formula  system  method  Bader charge of the reacting Mo atom at the transition state [e]  Bader charge of the reacting C atom at the transition state [e]  Bader charge of the reacting H atom at the transition state [e]
bare Mo(110) surface  reaction Hacac → C5H7O2* + H* (by C-H scission; Hacac = acetylacetone (enol)), supercell area of 1.12 nm²  r²SCAN+rVV10  0.27  -0.12  -0.18